Compound & Space group & Case & Functional & Adsorption energy of H by the try's functional [eV] \\
\hline
tetragonal AgMg$_{15}$O$_{16}$ & I4/mmm, no. 139 & (001) surface plane & r2SCAN & -0.91 \\
tetragonal Rh$_{2}$InH$_{2}$ & I4/mmm, no. 139 & (001) surface plane & r2SCAN+rVV10 & -0.75 \\